[r2SCAN] In6ReO12 (R-3): largest spin moment on one atom = 0.524 μB
[r2SCAN] Heusler TiCu2Al, Re replacing Cu (Re_Cu), 6.25% Re: lattice constant a = 5.998 Å, mean distance from the doped site to its 8 nearest neighbours = 2.619 Å, change in volume per atom = 0.881 %